Computed values

Formula; Case; Method; Remark; Result
an isolated pair of neutral Lu and Pt atoms; lowest electronic state found, spin-unrestricted; scalar-relativistic r²SCAN; -; "2M_S at R = 1.8 Å 1; 2M_S at R = 2 Å 1"
isolated La⁰–Os⁰ atom pair; lowest electronic state found, unrestricted calculation; scalar-relativistic r²SCAN; -; "2M_S at R = 1.5 Å 1; 2M_S at R = 1.6 Å 1; 2M_S at R = 1.8 Å 1; 2M_S at R = 2 Å 1"
an isolated pair of neutral H and O atoms; lowest electronic state found, spin-unrestricted; scalar-relativistic r²SCAN; -; "2M_S at R = 0.05 Å 1; 2M_S at R = 0.07 Å 1; 2M_S at R = 0.1 Å 1; 2M_S at R = 0.125 Å 1; 2M_S at R = 0.15 Å 1; 2M_S at R = 0.2 Å 1"
isolated Ga⁰–In⁰ atom pair; lowest electronic state found, unrestricted calculation; scalar-relativistic Hartree-Fock; unlike r2SCAN's; 2M_S at R = 0.35 Å 2